Compound, Symmetry, System, Method, Result
monoclinic Sn₂Mg₂GeO₈, C2/m, -, GGA-PBE, volume per atom 12.2 Å^3/atom
orthorhombic W₅Ti₂, Fmmm, -0.75% uniaxial strain parallel to [001], EAM (force field), "energy relative to the unstrained structure 0.897 meV/atom; σ (uniaxial, tension positive) -2.324 GPa"